## Sc2B2N (R-3m)
r2SCAN meta-GGA results
magnetic moment: 0.0 μB/atom

## Ba₃S₆Sc₂ (R3̄c, rhombohedral)
r2SCAN meta-GGA results
magnetic moment: 0.0 μB/atom

## P₃PaSr₂ (C2/m, monoclinic)
r2SCAN+rVV10 results
magnetic moment: 0.0 μB/atom

## Li₂O₆TiW (R3, rhombohedral)
r2SCANh results
magnetic moment: 0.0 μB/atom